DFT results

Q: What does DFT (LDA) give for a 5-layer stack of WSe2 in AbA BaB CbC BaB AbA stacking (sites lettered from the bottom, anions in capitals) (remark: not checked against measurements)?
A: The in-plane lattice constant held at the single-layer value is 3.252 Å, the electrostatic potential difference (vacuum above minus vacuum below) is 0.0 mV and the out-of-plane dipole moment per unit area P_2D (positive upward) is 0.000 pC/m.

Q: What does optB86b-vdW give for a 5-layer stack of WS2 in AbA CaC AbA BaB AbA stacking (sites lettered from the bottom, anions in capitals) (remark: not checked against measurements)?
A: The in-plane lattice constant held at the single-layer value is 3.168 Å, the layer-layer binding energy per vdW interface is 25.25 meV/Å^2, the electrostatic potential difference (vacuum above minus vacuum below) is -0.2 mV and the out-of-plane dipole moment per unit area P_2D (positive upward) is -0.002 pC/m.

Task: estimate the optB86b-vdW result for 2L MoS2 (R-type, AbA BcB → AbA CaC sliding) (at -4% biaxial strain, sites lettered from the bottom, anions in capitals) (remark: not checked against measurements).
Answer: cell parameter a (kept at the isolated-layer value, including the applied strain) 3.035 Å, change in the electrostatic potential step (top vacuum minus bottom vacuum) 89.6 mV, switchable out-of-plane polarization P_2D (half the absolute change in dipole per area) 0.397 pC/m, 2D elastic stiffness constant C11 of the monolayer 185.7 N/m and 2D elastic stiffness constant C12 of the monolayer 40.3 N/m

Q: What does optB86b-vdW give for a parallel bilayer of BN sliding from Ab Bc to Ab Ca stacking (at +1% biaxial strain, sites lettered from the bottom, anions in capitals) (remark: not checked against measurements)?
A: The cell parameter a (kept at the isolated-layer value, including the applied strain) is 2.535 Å, the change in the electrostatic potential step (top vacuum minus bottom vacuum) is -293.2 mV, the switchable out-of-plane polarization P_2D (half the absolute change in dipole per area) is 1.298 pC/m, the 2D elastic stiffness constant C11 of the monolayer is 271.1 N/m and the 2D elastic stiffness constant C12 of the monolayer is 52.4 N/m.